First-principles data

We ran r2SCAN+U on Cu3O14V4Zn [P1, No. 1] (temperature: 100) (remark: without scattering by spins) and found that its average lattice thermal conductivity of the isotopically pure crystal at 100 K (BTE, r2SCAN+U) is 3.72 W/m-K.